Calculated properties

- C14H18Cl2N6O6Pd (P-1): r²SCAN+rVV10 average QTAIM atomic volume of Pd 18.6 Å³, average QTAIM atomic volume of C 8.8 Å³, average QTAIM atomic volume of O 14.7 Å³, average QTAIM atomic volume of N 11.4 Å³, average QTAIM atomic volume of H 6.1 Å³, average QTAIM atomic volume of Cl 31.4 Å³